Computed values

When an F atom (bonded to S, and to Hf of the surface) of intact adsorbed SF6 on bare monoclinic HfO2(001) (coverage 0.95 per nm²) is calculated with r²SCAN ΔSCF on r²SCAN+rVV10 geometries (remark: not checked against measurements; the surface is metastable, as it has a lower form), the F 1s XPS chemical shift referenced to the F atom bonded to S in the free SF6 molecule is -0.55 eV, the F 1s BE shift, initial-state part (reference: F bonded to S in gas-phase SF6) is 1.26 eV and the screening contribution to the F 1s binding energy shift with respect to F bound to S in gaseous SF6 is -1.81 eV. When the etch step (*Ge)(*GeH)(*Si)Si(OH) + HF(g) + HF(g) → (*Ge)(*Si)SiF(OH) + *GeH2 + HF(g) (HF breaking the Si-Ge dimer bond, with a second HF as the proton's relay) on (100)-oriented Si0.5Ge0.5 with every surface dimer passivated as Si–OH and Ge–H, on alternate sides of the dimer row (Si site with initial bond lengths Si–O 1.66 Å, Si–Si 2.36 Å, Si–Ge 2.40 and 2.46 Å, cleavage of the 2.46 Å bond, 1.22 nm² surface cell) is calculated with transition-state theory on HSE06-D3(BJ)//r²SCAN+rVV10 with a ωB97M-V cluster correction (remark: r2SCAN+rVV10 missed its lab check on barriers; a higher saddle may lie on the way; one random arrangement of the alloy), the decadic logarithm of the barrier-crossing rate constant in s⁻¹ from the adsorbed state at 25 °C is -15.9, the decadic logarithm of the barrier-crossing rate constant in s⁻¹ from the adsorbed state at 250 °C is -3.6 and the decadic logarithm of the barrier-crossing rate constant in s⁻¹ from the adsorbed state at 600 °C is 2.9. When hydrogen outdiffusion at the tungsten (100) surface (areal density 1.2 H atoms/nm², from the strongest binding site no more than 2.15 Å below the surface to the strongest one on it, ignoring tunnelling) is calculated with RPBE + harmonic transition-state theory on rescaled rev-vdW-DF2 geometries and vibrations (remark: the same calculation in rev-vdW-DF2 missed its lab check; almost no barrier, so only a formal rate), the log₁₀ rate constant (s⁻¹) at 200 °C is 13.0, the log₁₀ rate constant (s⁻¹) at 300 °C is 13.1 and the log₁₀ rate constant (s⁻¹) at 400 °C is 13.1. We ran HSE06 on r²SCAN+rVV10 geometries on hafnium-doped wurtzite Al0.75Sc0.25N (6.25% of the cation sites) with 2.08% compensating cation vacancies ((0001) film under +2% biaxial strain, one quasirandom Al32Sc12Hf3N48 supercell, lowest of the unconstrained polarization-reversal paths found, 48 f.u. reversed) (remark: not checked against measurements) and found that its activation barrier for ferroelectric switching is 36.1 meV per formula unit. We ran r²SCAN-D4/SMD//B3LYP-D4 with no outer waters on the ligand-exchange equilibrium [NbO(C2H3O2)(OH)2(H2O)2] + C2H4O2 ⇌ [NbO(C2H3O2)(C2H4O2)(OH)2(H2O)] + H2O in water (ligand, in any protonation state: acetate) (remark: not checked against measurements, and ωB97M-V/SMD's mean absolute error on binding constants is 9.3 log units) and found that its log_10 K (25 °C) is -1.5. When single Pt adatom on a freestanding 1T-PtS2 monolayer is calculated with HSE (remark: such sites, shapes and spins missed their lab check), the net spin magnetic moment (q = +1) is 1 Bohr magnetons, the net spin magnetic moment (q = 0) is 0.0 Bohr magnetons, the net spin magnetic moment (q = -1) is 1 Bohr magnetons and the net spin magnetic moment (q = -2) is 0.0 Bohr magnetons. When an O vacancy near the interface of HfO2/SiO2 on the (001) surface of Si (1.7 Å into the a-SiO2 layer from interface 3, its second interface with HfO2, bonded to 2 Si) is calculated with HSE (remark: one site in one model; not converged with the cell's size; this method missed its lab check; includes rebonding), the configuration coordinate displacement ΔQ for the +2/0 transition is 12.5 amu^½ Å. When the transition state of the gas-phase reaction CoCp(CO)2 + Si(OH)(OSiH3)3 → Co(OH)(CO)2 + Si(OSiH3)3(cyclo[CHCHCHCHCH]) (triplet path; second reactant: a molecular model of a lone silanol; surface modeled: silica) is calculated with ωB97X-D3(BJ) (remark: another of the model's groups binds in the highest saddle, which may lie too low), the modulus of the imaginary frequency ω‡ is 148 1/cm, the r_Co–O (extra reactant–reactant bond) is 2.25 Å, the Mayer bond order of the additional Co–O bond between the two reactants is 0.19, the r_C–Si (extra reactant–reactant bond) is 2.70 Å, the Mayer bond order of the additional C–Si bond between the two reactants is 0.19 and the Hirshfeld fragment charge (first reactant) is 0.12 e.